DFT results

Within HSE06, a magnesium atom occupying a tin lattice site in rutile SnO$_{2}$ [No. 136] (charge -1, spin 1/2, about Cs symmetry, nucleus: O with 2 Sn at 2.14 to 2.17 Å and 1 Mg at 2.20 Å, with the most spin) is found to have an isotropic ¹⁷O hyperfine coupling a of -50.6 MHz, an axial ¹⁷O hyperfine coupling b (A∥ = a + 2b) of -132 MHz, a quadrupole coupling eQVzz/h of ¹⁷O of -14.0 MHz, a field-gradient asymmetry η of 0.38, a net spin on the atom (in its Voronoi cell) of 0.904 electrons and a net s spin on the atom (in its PAW sphere) of 0.013 electrons. Within r²SCAN+rVV10 on rev-vdW-DF2 geometries, an ordered monolayer of the amine C6H7N (R-NH2 → RNH2*, R = phenyl) on unmodified ruthenium (0001) (3.17 molecules per nm², 1 per cell) (remark: this kind of calculation missed its lab check; such changes were mostly too negative) is found to have a change in work function on coating of -2.09 eV.